Crystal  Symmetry  System  Theory  Remark  Result
tetragonal Ge$_{2}$IrLaSi  I4mm  (100) facet, 6.6 Å thick film  DFT (r2SCAN)  -  workfunction 4.06 eV
cubic CaCu$_{3}$O$_{4}$  Pm$\bar{3}$n  neutral vacant calcium site, calculated in a cell of 32 atoms  hybrid DFT (HSE06)  -  DOS near E$_{F}$ (about ±0.4 eV) 0.298 states/eV per atom
Sc3Co2Pd  P4/mmm  (110) surface, 6.7 Å film  hybrid DFT (HSE06)  doubtful  workfunction 3.95 eV
monoclinic Cl$_{4}$F$_{2}$OsRb$_{2}$  C2/m  neutral osmium-on-rubidium antisite, 36-atom host supercell, chemical potentials taken from the elemental phases  hybrid DFT (HSE06)  doubtful: it includes the strain energy of another functional's geometry  ΔE$_{f}$ 7.11 eV
rhombohedral S$_{3}$TeZn$_{4}$  R3m  (11$\bar{2}$0) facet, 9.8 Å thick film  MACE-MPA-0 (machine-learned potential)  -  γ$_{surf}$ 0.25 J/m2
monoclinic CInScTi$_{2}$  P2/m  zirconium at the scandium position, on 1 of 6 sublattice sites  DFT (r2SCAN)  -  DOS near E$_{F}$ (about ±0.4 eV) 0.663 states/eV per atom
monoclinic Fe$_{3}$Ni$_{6}$Pd  P2$_{1}$/m  (010) facet, 8.1 Å thick film  DFT (r2SCAN)  -  workfunction 4.93 eV
tetragonal K$_{2}$MgSnTe$_{4}$  I$\bar{4}$2m  calcium at the potassium position, on 1 of 8 sublattice sites  DFT (r2SCAN)  -  calculated largest gap near E$_{F}$ 1.015 eV; calculated HOMO-LUMO gap 0.000 eV
tetragonal Ir$_{3}$Rh  I4/mmm  (100) facet, 3.8 Å thick film  hybrid DFT (HSE06)  doubtful: it includes the strain energy of another functional's geometry  γ$_{surf}$ 3.13 J/m2
tetragonal Au$_{5}$CoCu$_{2}$Sc$_{8}$  I4/mmm  -  PET-OMat-S (machine-learned potential)  -  formation energy -0.61 eV atom⁻¹
tetragonal GeSn  P$\bar{4}$m2  antimony at the tin position (site 1 of 2), on 1 of 16 sublattice sites  DFT (r2SCAN)  -  DOS near E$_{F}$ (about ±0.4 eV) 0.145 states/eV per atom
monoclinic Co$_{2}$Fe$_{3}$Pt$_{4}$  C2/m  (100) facet, 7.9 Å thick film  DFT (r2SCAN)  -  workfunction 4.39 eV
MgHf2Ga9  P4/mmm  Ta substituting for Hf, 1 in 8  hybrid DFT (HSE06)  doubtful: it includes the strain energy of another functional's geometry  energy of substitution 1.30 eV
SrTa4O11  P6322  Na substituting for Ta (site 1 of 2), 1 in 8  BLYP  -  total spin moment per cell 4 μB; highest spin magnetic moment among all atomic sites 0.486 μB
monoclinic As$_{2}$BiLa$_{4}$  P2$_{1}$/m  aluminum at the arsenic position, on 1 of 8 sublattice sites  DFT (r2SCAN)  -  a-axis lattice constant 4.464 Å; b-axis lattice constant 14.61 Å; c 7.550 Å; average distance from the dopant site to its 6 nearest neighbors 3.113 Å; volume change per atom 1.014 %
MnPtAl  P63/mmc  (11-20) surface, 8.6 Å film  DFT-PBEsol  -  average nearest-neighbor distance 2.530 Å; height difference between the highest and lowest nuclei in the film 6.640 Å; minimum interatomic distance 2.436 Å
Cd2Zn2S3Se  P3m1  neutral Cd-on-Zn antisite (next to 4 S), 32-atom cell, from the pure elements  DFT (LDA)  doubtful: it includes the strain energy of another functional's geometry  ΔE$_{f}$ 0.02 eV
Zr4Ag  I4/m  (110) surface, 5.0 Å film  TM  -  workfunction 3.40 eV
orthorhombic AgCu$_{2}$PS$_{4}$  Pmn2$_{1}$  manganese at the copper position, on 1 of 8 sublattice sites  DFT-PBEsol  -  total spin moment per cell 4 μB; highest spin magnetic moment among all atomic sites 3.336 μB
n = 2 Ruddlesden–Popper O$_{7}$Sr$_{3}$Ti$_{2}$  -  manganese at the titanium position, on 1 of 8 sublattice sites  DFT-PBEsol  -  total spin moment per cell 3 μB; highest spin magnetic moment among all atomic sites 2.432 μB
tetragonal F$_{8}$Fe$_{2}$Hf  I$\bar{4}$2m  -  r2SCAN+rVV10  -  V/N 11.6 Å³/atom
rhombohedral Cd$_{4}$NaP$_{3}$  R$\bar{3}$m  -  DFT (r2SCAN)  -  V/N 22.8 Å³/atom
tetragonal Au$_{4}$Rh  I4/m  -  r2SCAN+SOC  doubtful: it includes the strain energy of another functional's geometry  formation energy 0.08 eV atom⁻¹
rhombohedral Cl$_{6}$In$_{2}$KY  R3  strontium at the yttrium position, on 1 of 4 sublattice sites  DFT-PBEsol  -  total spin moment per cell 1 μB; highest spin magnetic moment among all atomic sites 0.317 μB